Q: What does HSE06 give for Ru on Si's site in 4H-SiC in P63mc (4H polytype, charge +1, spin 1/2, on the hexagonal site of Si, about C1 symmetry, nucleus: Si with 4 C at 1.88 to 1.90 Å, 3.12 Å from the atom with the most spin) (remark: sensitive to the k-mesh; the isotropic part lacks core polarization)?
A: The ²⁹Si Fermi contact term is -10.7 MHz and the A_dip(²⁹Si) (A∥ = A_iso + 2A_dip) is -3.85 MHz.